formula  symmetry  system  functional  remark  result
tetragonal NiAl$_{2}$O$_{4}$  I4$_{1}$/amd  manganese-for-nickel substitution, 1 in 4  MS-B86bl  -  mean density of states in a window of roughly ±0.4 eV centred on E$_{F}$ 0.275 states/eV per atom; spin polarization ratio near the Fermi energy -81.47 %; total spin moment m$_{s}$ of the cell 11 μB; maximum local spin moment 4.449 μB
Cs3KTe2Cl8I4  P-4m2  -  DFT-r2SCAN  doubtful: the cell and its end members may not have kept one structure  mixing energy relative to Cs$_{2}$TeCl$_{4}$I$_{2}$ and K$_{2}$TeCl$_{4}$I$_{2}$ in the I4/mmm structure 2.918 meV per atom
MnMoP2  P63/mmc  -  DFT-PBEsol  -  lattice parameter a 3.204 angstrom; c-axis lattice parameter 11.77 angstrom
hexagonal WRh$_{3}$  P6$_{3}$/mmc  (10$\bar{1}$1) facet, 12.7 Å film  r²SCAN+SOC  -  workfunction 4.63 eV